First-principles data

We ran r2SCAN meta-GGA on V_O defect in the interface region of a-SiO2 on a-InGaZnO4, interface model 2 (1.2 Å into the amorphous InGaZnO4 from interface 1, total charge 0, reaction: the O vacancy + H2 → 2 H on its cations) (remark: one path at one site in one model; not checked against measurements) and found that its forward activation energy is 1.09 eV.
When the gas-phase dissociative ionization e⁻ + PdCp → Pd⁺ + Cp + 2 e⁻ is calculated with B2GP-PLYP-D3(BJ)//ωB97X-D3(BJ) (remark: not checked against measurements; a structure keeps a stray imaginary mode), the thermodynamic threshold (T = 0 K) is 10.21 eV.